LaCuAl3 (I4mm), neutral Al vacancy, site 2a at 0 0 0.59, Al-rich
functional: r²SCAN
formation energy: 1.97 eV

InGaZnO4 (IGZO) (P2/m), nitrogen–hydrogen complex (N_O–H_i), alloy in an ordered configuration
functional: HSE
remark: N_O–H_i(+5) may not be converged; N_O(+5) may not be converged
binding energy (positive if they attract) (Fermi level at the valence band's top): -1.66 eV

Y2Hf2N3 (C2/m), N migration by the interstitial mechanism, path: the easiest that leads in all three directions
functional: r²SCAN on a learned potential's paths
migration barrier in all three directions: 3.59 eV

2H epsilon-gallium selenide, neutral gallium vacancy defect, Wyckoff position 2g (0, 0, 0.08), Ga-rich limit
functional: r²SCAN+rVV10
unrelaxed formation energy: 3.68 eV

wolframite-type magnesium molybdate (P2/c), native magnesium interstitial
functional: r²SCAN with HSE06 band edges
remark: further charges may be stable
transition level above valence band (+2/+1): 2.78 eV
transition level below conduction band (+2/+1): 1.16 eV

MoS2, Si migration by the interstitial mechanism, bulk 2H, charge +2
functional: r²SCAN
remark: this method missed its lab check
migration barrier (within the (0 0 1) plane): 1.31 eV

Ba3Ca2N6Si2 (C2/c), barium vacancy defect, 8f (0.06, 0.24, 0.99), growth conditions giving the lowest defect formation energy
functional: r²SCAN with HSE06 band edges
remark: further charges may be stable
formation energy with Fermi level at valence band top (charge -1): 4.29 eV
formation energy with Fermi level at valence band top (charge -2): 5.05 eV

Sc4C3 (I-43d), Sc migration by the vacancy mechanism, charge: 3, path: the easiest
functional: r²SCAN on a learned potential's paths
migration barrier: 0.87 eV

Al2As4Ca3 (C2/c), (110) face, top layer Ca, then As, from the bulk band edges
functional: HSE
ionization energy: 3.65 eV

MnTe5Zn4 (Cm), (11-4) face, top layer MnTe5Zn4, then MnTe5Zn4, from the bulk band edges
functional: HSE
ionization energy: 5.75 eV

CrPtTi2 (P4/mmm), (100) face, top layer half a plane of Ti, then CrPt
functional: r²SCAN
tensile surface stress averaged over directions: 2.5 N/m

double perovskite O6SbSmSr2, magnesium-for-samarium substitution
functional: r²SCAN with HSE06 band edges
unpaired electrons outside 4f shells (charge +1): 0.00
unpaired electrons outside 4f shells (charge 0): 1
unpaired electrons outside 4f shells (charge -1): 0.00

beta-Ga2O3 (C2/m), Be on Ga's site next to F on O's site
functional: r²SCAN
transition level above valence band (+1/0): -0.19 eV

KCaBe2(BO3)2F (P-31c), (0001) surface, ending in KF over Be, from the bulk band edges
functional: r²SCAN
ionization energy: 4.67 eV

1T-HfS2 (P-3m1), P on S's site, in the growth that favours it most
functional: r²SCAN+rVV10 with HSE06 band edges
formation energy with Fermi level at valence band top (charge +3): 0.91 eV
formation energy with Fermi level at valence band top (charge +2): 1.32 eV
formation energy with Fermi level at valence band top (charge 0): 1.90 eV
formation energy with Fermi level at valence band top (charge -1): 2.49 eV

Sr0.75Ba0.25NbO3 (Pm-3m), random mixed crystal
functional: r²SCAN
mean nearest neighbour distances (Sr–O): 2.86 Å
mean nearest neighbour distances (Ba–O): 2.89 Å

AsInOSr (P63mc), (11-20) face, top layer AsInOSr, then AsInOSr
functional: r²SCAN
tensile surface stress averaged over directions: -0.2 N/m

Bi4NiPt (P2/m)
functional: r²SCAN+rVV10
exfoliation energy: 47.4 meV/Å²
exfoliation energy: 223 meV/atom
layer states at Fermi level: 0.56 per eV per atom
layer work function: 4.02 eV
layer thickness between outermost nuclei: 2.60 Å

BeCdS2 (I-42d), native sulfur interstitial
functional: r²SCAN with HSE06 band edges
unpaired electrons (charge +2): 0.00
unpaired electrons (charge +1): 1
unpaired electrons (charge 0): 0.00
unpaired electrons (charge -2): 0.00

I6Li2O18Pt (P3), magnesium-for-lithium substitution, 1a (0, 0, 0)
functional: HSE
transition level above valence band (+1/0): 2.39 eV
transition level below conduction band (+1/0): 1.15 eV
transition level above valence band (0/-1): 2.63 eV
transition level below conduction band (0/-1): 0.91 eV

tetragonal Heusler FeRh2Sb, (101) face, top layer half a plane of Sb, then Rh
functional: r²SCAN
surface energy: 1.47 J/m²

PdPt3Y4 (Pm), (001) face, top layer Pd, then Y
functional: r²SCAN
work function: 3.83 eV

V2O5 (vanadium pentoxide) (Cc), chlorine-for-oxygen substitution, 4a (0.52, 0.16, 0.02)
functional: r²SCAN with HSE06 band edges
zero phonon line (hole capture at charge 0): 2.09 eV
relaxation energy (hole capture at charge 0): 0.54 eV
mean phonon energy (hole capture at charge 0): 95 meV
lower bound on the Huang Rhys factor (hole capture at charge 0): 5.6
classical barrier to nonradiative capture (hole capture at charge 0): 1.12 eV
emission peak if radiative (hole capture at charge 0): 1.55 eV

Hf3O8Si (I-42m), aluminum-for-silicon substitution
functional: r²SCAN with HSE06 band edges
unpaired electrons (charge +1): 0.00
unpaired electrons (charge 0): 1
unpaired electrons (charge -1): 0.00

Yb2(C2O4)(HPO3)2·4H2O (P-1), (01-1) surface, ending in H over OH
functional: r²SCAN
calculated gap at face: 0.72 eV

ordered Mg0.5Zn0.5Se (R3m), fluorine-for-selenium substitution, 3a (0, 0, 0.62)
functional: HSE
transition level above valence band (+1/-1): 2.58 eV
transition level below conduction band (+1/-1): 0.19 eV

GaSb0.889As0.111 (F-43m), random mixed crystal
functional: r²SCAN+rVV10
volume: 27.7 Å³ per atom

CrKO7V2 (P2/c), (210) face, top layer O, then O and O, from the bulk band edges
functional: HSE
electron affinity: 4.76 eV

NbS4Sn2Ta (P-6m2), (10-11) face, top layer half a plane of S, then S and Nb and, on the other side, top layer half a plane of S, then Sn, S, S and Ta
functional: r²SCAN
mean surface energy: 0.91 J/m²
mean tensile surface stress averaged over directions: 0.2 N/m

C15 Co2Nb, (100) face, top layer Nb, then 2 Co
functional: r²SCAN
work function: 3.79 eV

Rb2SiF6 (Fm-3m), (331) surface, ending in 2 F over Rb
functional: r²SCAN
filled surface states above valence top: 0.45 eV
tensile surface stress averaged over directions: 0.1 N/m

C12H12Br2CdN2O2 (P-1), C vacancy, site 2i at 0.41 0.83 0.52, in equilibrium with the phases into which the crystal would decompose
functional: r²SCAN+rVV10 with HSE06 band edges
remark: further charges may be stable
formation energy with Fermi level at valence band top (charge 0): 0.89 eV
formation energy with Fermi level at valence band top (charge -1): 4.56 eV